Computed values

Compound	Space group	Method	Result
Y2Au3Cd3	R3m, rhombohedral	r²SCAN	E_f -0.62 eV atom⁻¹
Gd3LuMo6O24	P1	HSE	theoretical electronic band gap E_g with SOC included 4.70 eV